Calculated properties

BaCa3Rh (space group Imm2) by r2SCAN -> interband ε_2 at 3 eV 5.8, interband ε_2 at 5 eV 2.5
In6PdRh5 (space group #65) by r2SCAN -> interband ε_2 at 3 eV 9.7, interband ε_2 at 5 eV 10
Pt3Ru3Ta2 (space group #47) by r2SCAN -> interband ε_2 at 0.5 eV 39, interband ε_2 at 0.75 eV 32, interband ε_2 at 1 eV 32, interband ε_2 at 1.25 eV 28, interband ε_2 at 1.5 eV 27, interband ε_2 at 2 eV 39
GaAu2MgCa (space group #119) by r2SCAN -> interband ε_2 at 0.5 eV 103, interband ε_2 at 0.75 eV 46, interband ε_2 at 1 eV 28, interband ε_2 at 1.25 eV 25, interband ε_2 at 1.5 eV 23, interband ε_2 at 2 eV 8.8